Calculated properties

According to PBE0+SOC, CaHfO3 (R-3) has a calculated band gap Eg of 7.39 eV.
At the r2SCAN+D3(BJ) level, AsAuTe (Cm) shows a V/N of 24.4 Å³/atom.
According to DFT-HSE06, Co3Ni (Pm-3m) (under an applied pressure of 1.5 GPa) (remark: without LO-TO splitting) has a highest Γ-point phonon frequency of 295 cm^-1.
According to DFT-r2SCAN, Ba8P2PdPt (C2/m) (remark: doubtful: the cell may not be fully relaxed) has an E_mix (ref. Ba4PtP and Ba4PdP, both P2/m) of -0.475 meV per atom.
According to DFT-PBEsol, Cl2CuNNa4 (Immm) has a N(E) within ~0.2 eV of EF of 0.177 states/eV per atom, an isotropic shear modulus μ (Hill approximation) of 15.08 GPa, a Young's modulus E in the Hill approximation of 39.16 GPa, a νH of 0.298, a polycrystalline longitudinal sound velocity of 4.763 km/s and a vt (polycrystal) of 2.554 km/s.
According to DFT-PBEsol, GaInTiZn (Pmmm) has a lowest zone-center optical phonon frequency (negative if imaginary) of 110.5 cm^-1, a λ of 0.177 and an electron mean free path at 300 K of 17.01 nm.
At the DFT-PBEsol level, AgGa2LiSe4 (I-4) shows a Debye temperature derived from elastic moduli of 220.7 K.
At the HISS level, AgMg3Zn2 (Amm2) shows a N(E) within ~0.4 eV of EF of 0.216 states/eV per atom and a highest Γ-point phonon frequency of the simulation cell of 288.2 cm^-1.
According to DFT-PBEsol, Cu4P3Rb (R-3m) has a V/N of 17.4 Å³/atom.
At the EAM (force field) level, Co5NiTi (P4/mmm) (remark: doubtful: it relaxed to a cell whose proportions differ from the given one's by over 8%) shows an isotropic shear modulus μ (Hill approximation) of 46.39 GPa, a Young's modulus E in the Hill approximation of 125.3 GPa, an elastic modulus C11 of 182.4 GPa, an elastic modulus C12 of 124.2 GPa, an elastic modulus C13 of 126.4 GPa and an elastic modulus C33 of 147.5 GPa.
According to HISS, Ba2OsBiO6 (R-3) (remark: not the ground state) has a V/N of 15.1 Å³/atom.
According to SevenNet-0 (machine-learned potential), Cu2IrZn (P4/mmm) has a V/N of 13.0 Å³/atom.